compound, system, theory, remark, "Hf 4f7/2 BE (vs. E_vac of the adsorbate-free surface, one-point calibration to experiment) [eV]"
"hydroxylated monoclinic HfO2(-111), with 2.3 terminal OH and 2.3 bridging OH per nm²", "surface Hf atom (bonded to 6 O, and to Cl of the adsorbate; 1.5 Å below the adsorbate-free surface's top heavy atom) beside intact adsorbed SiCl2, coverage 0.76 per nm²", HSE06 ΔSCF on r2SCAN+rVV10 geometries, "its lab check passed, but had no case like this; its calibration, in a metal, may not carry over; at best metastable, as a reacted form is lower; less sure, as electrons probably drifted into a level that the hole pulls down; less sure for a transition metal in a compound", 21.57